According to GGA-PBEsol, the (110) surface of ZnTe (F-43m) (6.4 Å film) has a mean distance to the nearest neighbour of 2.584 Å, a distance between the film's outermost nuclei of 4.632 Å and a shortest distance between two atoms of 2.571 Å.
At the GGA-PBEsol level, a (001)-cut slab of stannic oxide (approx. thickness 8 Å, S instead of the outermost O) shows a mean distance to the nearest neighbour of 2.129 Å, a height between the outermost atoms of 8.153 Å and a distance from a replaced site to the nearest atom of the rest of the film of 2.410 Å.